Calculated properties

Compound & Symmetry & Theory & Mean atomic volume [Å^3/atom] \\
\hline
ScGaN2 & P3m1 & PET-MAD-S 1.6 (machine-learned potential) & 13 \\